Simulation summary

At the GGA-PBEsol level, a neutral Ge vacancy (VGe) (site 9 of 9) in Sn6Ge9Si (Cm, monoclinic) (32-atom supercell) (remark: doubtful: it relaxed to a cell whose proportions differ from the given one's by over 8%) shows a near-Fermi-level density of states (DOS, window half-width ≈ 0.4 eV) of 0.249 states/eV per atom.
According to r²SCAN+D3(BJ)-ATM, O-site P (PO) in NaPt3O4 (Pm-3n, cubic) (1 out of 16) has a near-Fermi-level density of states (DOS, window half-width ≈ 0.4 eV) of 0.237 states/eV per atom.
At the r²SCAN level, Rb2NaRuF6 (Fm-3m, cubic) shows a near-Fermi-level density of states (DOS, window half-width ≈ 0.4 eV) of 0.122 states/eV per atom, a degree of spin polarisation around EF of -93.32 % and a maximum site-projected spin moment of 0.715 Bohr magnetons.
According to HSEsol, NbRu2RhAl2 (P4mm, tetragonal) has a near-Fermi-level density of states (DOS, window half-width ≈ 0.4 eV) of 0.319 states/eV per atom.
At the DFT-LDA level, a neutral Sn vacancy (VSn) in TiMoSn (I4/mmm, tetragonal) (30-atom supercell) shows a near-Fermi-level density of states (DOS, window half-width ≈ 0.4 eV) of 0.822 states/eV per atom.
At the r²SCAN+rVV10 level, Co substituting for Ir in La2Ir2Ni (C2/m) (1 in 12) shows a near-Fermi-level density of states (DOS, window half-width ≈ 0.4 eV) of 0.629 states/eV per atom.
According to r²SCAN+D3(BJ)-ATM, Ga4PSb3 (R3m, rhombohedral) has a near-Fermi-level density of states (DOS, window half-width ≈ 0.4 eV) of 0.041 states/eV per atom.
At the r²SCAN+SOC level, Hf substituting for Pd (site 1 of 2) in D022 NbPd3 (I4/mmm) (1 in 27) shows a near-Fermi-level density of states (DOS, window half-width ≈ 0.4 eV) of 0.523 states/eV per atom.
According to PBEsol+SOC, TaMnNiRh5 (Pmmm) has a near-Fermi-level density of states (DOS, window half-width ≈ 0.4 eV) of 1.009 states/eV per atom, a maximum site-projected spin moment of 3.317 Bohr magnetons and a largest magnitude of the atomic orbital moment μL of 0.037 Bohr magnetons.
At the DFT-LDA level, Ta-site Sc (ScTa) (next to 5 Se and 1 Te) in Ta2W2Se7Te (Pm, monoclinic) (1 out of 4) shows a near-Fermi-level density of states (DOS, window half-width ≈ 0.4 eV) of 0.495 states/eV per atom.
At the r²SCAN-L level, neutral H at an interstitial site (H_i) in Ti2NbRuAl4 (Pmmm, orthorhombic) (32-atom supercell) shows a near-Fermi-level density of states (DOS, window half-width ≈ 0.4 eV) of 0.623 states/eV per atom.
At the MS-B86bl level, Si-site Al (AlSi) in Zr5Si3 (P-31m, trigonal) (1 out of 18) shows a near-Fermi-level density of states (DOS, window half-width ≈ 0.4 eV) of 0.504 states/eV per atom.